Calculated properties

Calculations on a P substitutional on O (PO) in calcite-type AlBO3 (R-3c) (dopant: P, 4.17%) with r²SCAN yield a net μ_spin per cell of 1 μ_B and a largest local spin magnetic moment μ_spin of 0.389 μ_B.
With PBE+D4, we obtain for a neutral N vacancy (VN) (next to 3 Al and 1 In) in rhombohedral ordered In0.5Al0.5N (R3m) (cell size N_atoms = 28) (remark: doubtful) a net μ_spin per cell of 0.003 μ_B and a largest local spin magnetic moment μ_spin of 0.000 μ_B.
Calculations on a neutral N vacancy (VN) (next to 3 Ga and 1 Si) in tetragonal Ga6ZnSiN8 (P-42m) (cell size N_atoms = 32) with GGA-PBEsol (remark: doubtful) yield a net μ_spin per cell of 0.160 μ_B and a largest local spin magnetic moment μ_spin of 0.006 μ_B.
With revTPSS, we obtain for a Si substitutional on Ga (SiGa) (site 1 of 2) in trigonal Al2GaSb3 (P3m1) (on 1 of 6 sublattice sites) (remark: doubtful) a net μ_spin per cell of 0.342 μ_B and a largest local spin magnetic moment μ_spin of 0.037 μ_B.
Calculations on a vanadium substitutional on Ti (4-fold site) in monoclinic ordered Zr0.5Ti0.5O2 (Cm) (dopant: V, 16.7%) with GGA-PBEsol yield a net μ_spin per cell of 1 μ_B.
With GGA-PBEsol, we obtain for an O substitutional on N (ON) (site 1 of 4) in monoclinic ordered Ge1.5Si1.5N4 (C2) (dopant: O, 12.5%) (remark: doubtful) a net μ_spin per cell of 0.360 μ_B and a largest local spin magnetic moment μ_spin of 0.123 μ_B.
Calculations on a neutral Y vacancy in LaYAl2O6 (R32) (40-atom cell) with GGA-PBEsol yield a net μ_spin per cell of 2.943 μ_B and a largest local spin magnetic moment μ_spin of 0.250 μ_B.
Calculations on a neutral W vacancy (VW) in tetragonal WO3 (P4/mmm) (biaxial ε∥ = -0.5% on (001), 32 atoms/cell) with GGA-PBE (remark: doubtful: the moment doesn't fit the electron count, so bands are partly filled on this k-mesh) yield a net μ_spin per cell of 5.146 μ_B and a largest local spin magnetic moment μ_spin of 1.197 μ_B.